H2* → 2 H* on F-precovered Mo(321) (10.8 F/nm²), lateral cell area: 1.11 nm² | RPBE//rev-vdW-DF2 (remark: not checked against measurements) | reaction energy E_rxn, non-interacting separate adsorbates: -0.25 eV